AsS2 (space group P21)
functional: a photodiode's simulation (drift-diffusion, with HSE06's gap and AMSET on r2SCAN's bands)
product of 3 dB bandwidth and QE: 0.00 GHz

Ga6Se7 (space group P21/m)
functional: a photodiode's simulation (drift-diffusion, with HSE06's gap and carriers and r2SCAN's spectrum)
product of 3 dB bandwidth and QE: 0.00 GHz
QE at 850 nm: 0.00 %

scheelite-type ZrGeO4
functional: a photodiode's simulation (drift-diffusion, with HSE06's gap and carriers and r2SCAN+rVV10's spectrum)
product of 3 dB bandwidth and QE: 0.00 GHz
QE at 980 nm: 0.00 %

GeSi2O6 (space group C2/c)
functional: a photodiode's simulation (drift-diffusion, with HSE06's gap and AMSET on r2SCAN's bands)
product of 3 dB bandwidth and QE: 0.00 GHz
QE at 248 nm: 0.00 %

Sm2Si2O7 (space group P21/c)
functional: a photodiode's simulation (drift-diffusion, with HSE06's gap and AMSET on r2SCAN's bands)
product of 3 dB bandwidth and QE: 0.00 GHz
QE at 193 nm: 0.00 %

RbPaO3 (space group Pm-3m)
functional: a photodiode's simulation (drift-diffusion, with HSE06's gap and AMSET on r2SCAN's bands)
product of 3 dB bandwidth and QE: 0.00 GHz
QE at 266 nm: 0.00 %

Na2ZnSiO4 (space group Pc)
functional: a photodiode's simulation (drift-diffusion, with HSE06's gap and AMSET on r2SCAN's bands)
product of 3 dB bandwidth and QE: 0.00 GHz

Ra3Sr3Sb2N2 (space group P63/mmc)
functional: a photodiode's simulation (drift-diffusion, with HSE06's gap and carriers and r2SCAN+rVV10's spectrum)
product of 3 dB bandwidth and QE: 0.00 GHz
QE at 980 nm: 0.00 %

pyrite-type GeO2
functional: a photodiode's simulation (drift-diffusion, with HSE06's gap and AMSET on r2SCAN's bands)
product of 3 dB bandwidth and QE: 0.00 GHz

KIrS2 (space group R-3m)
functional: a photodiode's simulation (drift-diffusion, with HSE06's gap and carriers and r2SCAN+rVV10's spectrum)
product of 3 dB bandwidth and QE: 0.00 GHz
QE at 850 nm: 0.00 %

ScInSe2 (space group R-3m)
functional: a photodiode's simulation (drift-diffusion, with HSE06's gap and carriers and r2SCAN+rVV10's spectrum)
product of 3 dB bandwidth and QE: 0.00 GHz
QE at 980 nm: 0.00 %

BaSiO3 (space group C2/c)
functional: a photodiode's simulation (drift-diffusion, with HSE06's gap and AMSET on r2SCAN's bands)
product of 3 dB bandwidth and QE: 0.00 GHz
QE at 266 nm: 0.00 %

ordered Mg0.5Zn0.5S (space group P-4m2)
functional: a photodiode's simulation (drift-diffusion, with HSE06's gap and AMSET on r2SCAN's bands)
product of 3 dB bandwidth and QE: 0.00 GHz
QE at 355 nm: 0.00 %

CaAl2O4 (space group P21/m)
functional: a photodiode's simulation (drift-diffusion, with HSE06's gap and AMSET on r2SCAN's bands)
product of 3 dB bandwidth and QE: 0.00 GHz
QE at 193 nm: 0.00 %

YZnPO (space group R-3m)
functional: a photodiode's simulation (drift-diffusion, with HSE06's gap and carriers and r2SCAN+rVV10's spectrum)
product of 3 dB bandwidth and QE: 0.00 GHz

InSbS (space group C2/m)
functional: a photodiode's simulation (drift-diffusion, with HSE06's gap and carriers and r2SCAN+rVV10's spectrum)
product of 3 dB bandwidth and QE: 0.00 GHz
QE at 980 nm: 0.00 %